Formula, Theory, Remark, Result
amorphous Sn22.4Al13.1O64.5, r2SCAN with HSE06's shift, a learned potential made the glass, calculated Tauc band gap 2.86 eV; n (λ = 633 nm) 1.940
amorphous Hf13.1Ta11.5La8.2O67.2, r2SCAN with HSE06's shift, a learned potential made the glass, calculated Tauc band gap 5.00 eV; n (λ = 633 nm) 2.099
amorphous B70Ca30 oxide, r2SCAN with HSE06's shift, a learned potential made the glass, calculated Tauc band gap 6.68 eV; n (λ = 633 nm) 1.616
amorphous Zr61Hf39 oxide, r2SCAN with HSE06's shift, a learned potential made the glass, calculated Tauc band gap 5.18 eV; n (λ = 633 nm) 2.150
amorphous Si19.4Ca9.9Ti7.3O63.4, r2SCAN with HSE06's shift, a learned potential made the glass, calculated Tauc band gap 4.72 eV; n (λ = 633 nm) 1.725
amorphous Sr18.2Ta18.2O63.6, r2SCAN with HSE06's shift, a learned potential made the glass, calculated Tauc band gap 5.23 eV; n (λ = 633 nm) 1.897
amorphous Hf21.4Lu10Y4.3O64.3, r2SCAN with HSE06's shift, a learned potential made the glass, calculated Tauc band gap 5.56 eV; n (λ = 633 nm) 2.048
amorphous Hf92Zr8 oxide, r2SCAN with HSE06's shift, a learned potential made the glass, calculated Tauc band gap 5.38 eV; n (λ = 633 nm) 2.109
"amorphous germanium-arsenic-tellurium-selenium (34 at.% Ge, 10 at.% As, 26 at.% Te and 30 at.% Se)", r2SCAN with HSE06's shift, "a learned potential made the glass; this method failed a lab check: Tauc gap, between like materials", calculated Tauc band gap 0.904 eV
"amorphous arsenic-tellurium-selenium (37 at.% As, 40 at.% Te and 23 at.% Se)", r2SCAN with HSE06's shift, "a learned potential made the glass; this method failed a lab check: Tauc gap, between like materials", calculated Tauc band gap 0.926 eV
amorphous Al53La19Y18Hf10 oxide, r2SCAN with HSE06's shift, a learned potential made the glass, calculated Tauc band gap 5.81 eV; n (λ = 633 nm) 1.861
amorphous Ba50Ta50 oxide, r2SCAN with HSE06's shift, a learned potential made the glass, calculated Tauc band gap 5.27 eV; n (λ = 633 nm) 1.888